* amorphous indium-zinc oxide (2:1 In:Zn), In atom (bonded to 6 O; 3.68 Å from the defect) at an O vacancy (charge 0; the missing O was bonded to 3 In; nearest metals In at 1.6 Å, In at 2.0 Å, In at 2.4 Å, Zn at 3.1 Å and In at 3.5 Å): r2SCAN meta-GGA (remark: not checked against measurements; a learned potential made the glass; with the core hole its sign may differ) initial-state In 1s binding-energy shift (relative to its element's mean in the defect-free film) 0.02 eV, initial-state In 1s binding-energy shift (relative to the same atom without the defect) -0.09 eV